Calculated properties

an O vacancy in an orthorhombic-phase Hf0.5Zr0.5O2 stack with TiN(111) top and bottom electrodes and an additional 5.6 O atoms/nm² (8.8 Å from the electrode's outer plane at interface 2, in the orthorhombic Hf0.5Zr0.5O2, at a site bonded to 1 Hf + 2 Zr, 6.3×10¹³ per cm²) was studied in r2SCAN (remark: one site in one model), where its number of electrons transferred from the defect to the electrode (Bader) equals 0.01 and its shortest Hf-Zr distance across the vacancy equals 3.47 Å.